- PtRu (space group P-6m2), biaxial ε_∥ = +3%, (11-20) plane: r2SCAN+SOC density of states within about 0.2 eV of the Fermi energy 1.426 states/eV per atom, average electron speed at the Fermi level 3.354 10⁵ m/s
- ReMn2Si (space group Fm-3m): LDA (remark: doubtful) density of states within about 0.2 eV of the Fermi energy 0.675 states/eV per atom